First-principles data

BaLaNO [Pmc21], neutral La vacancy, 32-atom cell by HSE -> total spin magnetic moment of the cell 3 μB, maximum local spin moment 0.679 μB
Co4Ga3Al [P4/mmm], (110) surface, 4.0 Å film by GGA-PBEsol -> WF 4.79 eV
ordered Hf0.2Zr0.8Se2 [C2/m, no. 12], two-dimensional structure, 1 layer by rVV10 -> EA 5.20 eV
SrPtIn4 [Cmcm] by GGA-PBEsol -> DOS within ~0.4 eV of EF 0.370 states/eV per atom
chalcopyrite ZnSiP2 [I-42d], Ru substituting for Si, 10% Ru by DFT-LDA -> calculated widest band gap in the vicinity of the Fermi level 0.645 eV, calculated HOMO-LUMO gap 0.645 eV [experiment: ZnSiP2 (chalcopyrite, I-42d): band gap 2.13 eV (300 K, pseudodirect, undoped)]
(101) Hf5Te4 surface [I4/m, no. 87], 14.1 Å film by r²SCAN+D3(BJ) -> DOS within ~0.2 eV of EF 0.595 states/eV per atom
(001) γ-TaNO surface, 12.8 Å film by PBE0@PBE -> ionization energy 7.21 eV
Cr5P4 [I4/m, no. 87], Mo_Cr (12-fold site), 1 in 15 by PBEsol+DMFT -> maximum dynamically screened moment of a d shell in the paramagnetic state 0.472 μB, largest instantaneous d-shell moment m_inst 1.983 μB
alpha-strontium uranate by r²SCAN -> volume per atom 13.7 Å3/atom
Zn3PBrI2 [Pm, no. 6], Ge_P, 1 in 4 by HSE (remark: doubtful: it includes the strain energy of another functional's geometry) -> substitutional energy 2.33 eV
Ca3Pd2 [P4/mbm, no. 127], Vac_Ca^{×} (4-fold site), 30-atom cell by HSE -> DOS within ~0.4 eV of EF 0.393 states/eV per atom
Y2MnGa3 [P63/mmc], (10-10) surface, 4.8 Å film by HSE -> calculated VBM–CBM gap 0.00 eV
(110) SrBiO2Br surface [P21/m, no. 11], 10.8 Å film by HSE -> mean distance to the closest neighbouring atom 2.368 Å, slab thickness between the outermost nuclei 9.476 Å, shortest interatomic distance d_min 2.035 Å
TiHfCN [P4mm, no. 99], Zr_Ti (next to 5 C and 1 N), 1 in 12 by PET-MAD-S 1.6 (machine-learned potential) -> substitutional energy 0.02 eV
Sn3GeSi2N8 [R3m], P substituting for N (next to 2 Si and 2 Sn), 1 in 16 by DFT-LDA -> calculated HOMO-LUMO gap 0.000 eV
TiNb7 [I4/mmm], (100) surface, 6.9 Å film by r²SCAN -> surface energy γ 2.17 J/m2
LaTa2Ir2 [I4/mmm, no. 139] by r²SCAN+SOC -> DOS within ~0.4 eV of EF 0.590 states/eV per atom
RbScO2, (110) film, about 10 Å thick (on the ordered crystal's own axes), with Cs for the outermost Rb by SCAN+rVV10 -> ionization energy 4.22 eV
V3Fe2 [P4/mmm], (110) surface, 6.1 Å film by SevenNet-0 (machine-learned potential) -> surface energy γ 2.13 J/m2
Ti3Ir3Si2Ge [P-6] by PBEsol+DMFT -> calculated VBM–CBM gap 0.00 eV
Co7Ni [Fm-3m, no. 225], Ir_Co (next to 12 Co), 14.3% Ir by r²SCAN+rVV10 -> DOS within ~0.4 eV of EF 0.861 states/eV per atom, degree of spin polarisation around EF -65.18 %, total spin magnetic moment of the cell 13.11 μB, maximum local spin moment 2.021 μB
(100) ordered AlP0.8Sb0.2 surface [I-4, no. 82], 17.7 Å film by HISS+SOC -> ionization energy 5.62 eV
Sb4As2SeS2 [C2/m] by r²SCAN (remark: doubtful: it relaxed to a cell whose proportions differ from the given one's by over 8%) -> volume per atom 28.0 Å3/atom
ScPt2Zn [P4/mmm, no. 123], Zn_Pt^{×}, 32-atom cell, from the pure elements by MACE-MPA-0 (machine-learned potential) -> formation enthalpy 1.41 eV